First-principles data

pair of neutral B and I atoms in vacuum, lowest electronic state found, classical scattering by the repulsive part of the potential, by centre-of-mass energy by scalar-relativistic Hartree-Fock (remark: not checked against measurements) => momentum-transfer cross section (at 100 eV) 3.02 Å², momentum-transfer cross section (at 300 eV) 1.61 Å², momentum-transfer cross section (at 1000 eV) 0.729 Å², momentum-transfer cross section (at 3000 eV) 0.303 Å²
pair of neutral C and Bi atoms in vacuum, lowest electronic state found, classical scattering by the repulsive part of the potential, by centre-of-mass energy by scalar-relativistic CCSD(T) (remark: not checked against measurements) => momentum-transfer cross section (at 100 eV) 3.14 Å², momentum-transfer cross section (at 300 eV) 1.83 Å², momentum-transfer cross section (at 1000 eV) 0.902 Å², momentum-transfer cross section (at 3000 eV) 0.415 Å²
an isolated pair of neutral Ne and Al atoms, lowest electronic state found, classical scattering by the repulsive part of the potential, by centre-of-mass energy by scalar-relativistic r2SCAN (remark: not checked against measurements) => momentum-transfer cross section (at 100 eV) 2.23 Å², momentum-transfer cross section (at 300 eV) 1.23 Å², momentum-transfer cross section (at 1000 eV) 0.492 Å², momentum-transfer cross section (at 3000 eV) 0.196 Å²
pair of neutral Li and Se atoms in vacuum, lowest electronic state found, classical scattering by the repulsive part of the potential, by centre-of-mass energy by scalar-relativistic LDA (remark: not checked against measurements) => momentum-transfer cross section (at 100 eV) 1.73 Å², momentum-transfer cross section (at 300 eV) 0.895 Å², momentum-transfer cross section (at 1000 eV) 0.358 Å², momentum-transfer cross section (at 3000 eV) 0.134 Å²
pair of neutral Xe and Hf atoms in vacuum, lowest electronic state found, classical scattering by the repulsive part of the potential, by centre-of-mass energy by scalar-relativistic CCSD(T) (remark: not checked against measurements) => momentum-transfer cross section (at 100 eV) 6.08 Å², momentum-transfer cross section (at 300 eV) 3.79 Å²
pair of neutral Al and S atoms in vacuum, lowest electronic state found, classical scattering by the repulsive part of the potential, by centre-of-mass energy by scalar-relativistic ωB97M-V (remark: not checked against measurements) => momentum-transfer cross section (at 100 eV) 2.86 Å², momentum-transfer cross section (at 300 eV) 1.51 Å², momentum-transfer cross section (at 1000 eV) 0.697 Å², momentum-transfer cross section (at 3000 eV) 0.280 Å²
pair of neutral B and Zr atoms in vacuum, lowest electronic state found, classical scattering by the repulsive part of the potential, by centre-of-mass energy by scalar-relativistic CCSD(T) (remark: not checked against measurements) => momentum-transfer cross section (at 100 eV) 2.40 Å², momentum-transfer cross section (at 300 eV) 1.35 Å², momentum-transfer cross section (at 1000 eV) 0.602 Å², momentum-transfer cross section (at 3000 eV) 0.252 Å²
pair of neutral Zn and Ga atoms in vacuum, lowest electronic state found, classical scattering by the repulsive part of the potential, by centre-of-mass energy by scalar-relativistic LDA (remark: not checked against measurements) => momentum-transfer cross section (at 100 eV) 3.61 Å², momentum-transfer cross section (at 300 eV) 2.30 Å², momentum-transfer cross section (at 1000 eV) 1.24 Å², momentum-transfer cross section (at 3000 eV) 0.629 Å²
pair of neutral He and Zn atoms in vacuum, lowest electronic state found, classical scattering by the repulsive part of the potential, by centre-of-mass energy by scalar-relativistic r2SCAN (remark: not checked against measurements) => momentum-transfer cross section (at 100 eV) 1.25 Å², momentum-transfer cross section (at 300 eV) 0.585 Å², momentum-transfer cross section (at 1000 eV) 0.229 Å², momentum-transfer cross section (at 3000 eV) 0.0831 Å²
pair of neutral B and Cu atoms in vacuum, lowest electronic state found, classical scattering by the repulsive part of the potential, by centre-of-mass energy by scalar-relativistic LDA (remark: not checked against measurements) => momentum-transfer cross section (at 100 eV) 1.77 Å², momentum-transfer cross section (at 300 eV) 1.01 Å², momentum-transfer cross section (at 1000 eV) 0.455 Å², momentum-transfer cross section (at 3000 eV) 0.184 Å²
pair of neutral Br and La atoms in vacuum, lowest electronic state found, classical scattering by the repulsive part of the potential, by centre-of-mass energy by scalar-relativistic MP2 (remark: not checked against measurements; less sure, as one determinant describes the pair poorly) => momentum-transfer cross section (at 100 eV) 5.65 Å², momentum-transfer cross section (at 300 eV) 3.44 Å², momentum-transfer cross section (at 1000 eV) 1.84 Å², momentum-transfer cross section (at 3000 eV) 0.962 Å²
pair of neutral Cs and W atoms in vacuum, lowest electronic state found, classical scattering by the repulsive part of the potential, by centre-of-mass energy by scalar-relativistic r2SCAN (remark: not checked against measurements) => momentum-transfer cross section (at 100 eV) 5.91 Å², momentum-transfer cross section (at 300 eV) 3.81 Å², momentum-transfer cross section (at 1000 eV) 2.17 Å², momentum-transfer cross section (at 3000 eV) 1.22 Å²
an isolated pair of neutral Y and La atoms, lowest electronic state found, classical scattering by the repulsive part of the potential, by centre-of-mass energy by scalar-relativistic ωB97M-V (remark: not checked against measurements) => momentum-transfer cross section (at 100 eV) 5.71 Å², momentum-transfer cross section (at 300 eV) 3.57 Å², momentum-transfer cross section (at 1000 eV) 1.92 Å², momentum-transfer cross section (at 3000 eV) 1.03 Å²
pair of neutral Na and Cl atoms in vacuum, lowest electronic state found, classical scattering by the repulsive part of the potential, by centre-of-mass energy by scalar-relativistic CCSD(T) (remark: not checked against measurements) => momentum-transfer cross section (at 100 eV) 2.59 Å², momentum-transfer cross section (at 300 eV) 1.39 Å², momentum-transfer cross section (at 1000 eV) 0.647 Å², momentum-transfer cross section (at 3000 eV) 0.257 Å²
pair of neutral Sn and Os atoms in vacuum, lowest electronic state found, classical scattering by the repulsive part of the potential, by centre-of-mass energy by scalar-relativistic r2SCAN (remark: not checked against measurements) => momentum-transfer cross section (at 100 eV) 5.57 Å², momentum-transfer cross section (at 300 eV) 3.65 Å², momentum-transfer cross section (at 1000 eV) 2.11 Å², momentum-transfer cross section (at 3000 eV) 1.19 Å²
pair of neutral He and V atoms in vacuum, lowest electronic state found, classical scattering by the repulsive part of the potential, by centre-of-mass energy by scalar-relativistic CCSD(T) (remark: not checked against measurements) => momentum-transfer cross section (at 100 eV) 1.23 Å², momentum-transfer cross section (at 300 eV) 0.571 Å², momentum-transfer cross section (at 1000 eV) 0.217 Å², momentum-transfer cross section (at 3000 eV) 0.0699 Å²